Calculated properties

Within HSE06, RhCoPtAl [Pmmm, orthorhombic] (spins parallel) (remark: doubtful) is found to have a net magnetic moment μ of 0.65 μ_B/atom. TaMoSi3C5 [P3m1, trigonal] was studied in SCAN+rVV10, where its cell volume per atom equals 11.5 A^3/atom. SiSe2 [P21/c] (-1% uniaxial strain along [010]) was studied in HSE06, where its calculated band gap equals 3.21 eV. In the lab, unstrained SiSe2 (phase not stated) shows a band gap of 2.4 eV. Within GGA-PBEsol, RhMn [Pm-3m] is found to have a ΘD (elastic) of 436.5 K. Within HSE06, HfTi2Ga4 [Immm, orthorhombic] is found to have a calculated band gap of 0.00 eV. CdZn3S3Se [Amm2, orthorhombic] was studied in HSE06@PBE, where its calculated min. direct gap equals 2.043 eV. Within PET-MAD-S 1.6 (machine-learned potential), LaSc3As4Se4 [Pm, monoclinic] (+1.5% biaxial strain in the (010) plane) is found to have a strain energy Es of 3.224 meV atom⁻¹ and an average in-plane stress (tensile positive) of 1.535 GPa. InBiSe2 [Pm, monoclinic] was studied in PET-OMAD-S (machine-learned potential), where its cell volume per atom equals 26.6 A^3/atom.